First-principles data

formula & space group & system & theory & remark & result \\
\hline
CdZn$_3$Se$_2$Te$_2$ & Pmm2 & neutral vacancy on the zinc sublattice (next to 4 Te), 32-atom cell, from the pure elements & optPBE-vdW & doubtful: it includes the strain energy of another functional's geometry & formation energy 1.84 eV \\
Ga4BNP4 & Cm & - & r2SCAN & - & hole effective mass (harmonic mean over directions) 0.252 m_e \\
TbAgTe$_2$ & P$\bar{4}$2$_1$m & (001)-oriented surface, 9.4 Å film & r2SCAN & not the ground state; doubtful: it includes the strain energy of another functional's geometry & surface energy 0.39 J m⁻² \\
Pb$_6$SnSSe$_6$ & Cm & neutral vacancy on the lead sublattice (site 4 of 6), 42-atom cell & r2SCAN & - & average outward breathing displacement of the defect's nearest neighbours 0.110 angstrom; largest displacement magnitude among host-lattice atoms 0.217 angstrom \\
Cu$_3$AsS$_4$ & I$\bar{4}$2m & lead substituting for arsenic, 1 in 4 & LDA & doubtful: it includes the strain energy of another functional's geometry & ΔE$_{sub}$ -0.04 eV \\
ZnSnWO6 & P-31c & - & SevenNet-0 (machine-learned potential) & - & mean atomic volume 11.7 Å³ per atom \\
V$_3$B$_2$ & P4/mbm & (101)-oriented surface, 7.9 Å film & HSE06 & doubtful: it includes the strain energy of another functional's geometry & surface energy 4.24 J m⁻² \\
Au$_3$In$_5$Sn & Imm2 & (010)-oriented surface, 13.9 Å film & HSE06 & - & theoretical VBM–CBM gap 0.00 eV \\
IrRh$_5$Pt$_2$Al$_8$ & Fmmm & - & HSE06 & - & theoretical VBM–CBM gap 0.00 eV \\
wolframite-type magnesium molybdate & P2/c & indium substituting for molybdenum, 1 in 4 & r²SCAN+D3(BJ) & - & net magnetic moment of the simulation cell (spin only) 3 μB; highest spin moment of any atom 0.783 μB \\
SrTl & Pm$\bar{3}$m & (110)-oriented surface, 17.0 Å film & PBEsol & - & surface energy 0.57 J m⁻² \\
SrPuO$_4$ & R$\bar{3}$m & tantalum substituting for plutonium, 1 in 4 & HSE06 & - & net magnetic moment of the simulation cell (spin only) 5 μB; highest spin moment of any atom 2.579 μB \\